Calculated properties

Within MACE-MPA-0 (machine-learned potential), Rh$_{5}$IrCe$_{2}$B$_{2}$ in I4/mmm, tetragonal is found to have a volume per atom of 15 Å³ per atom.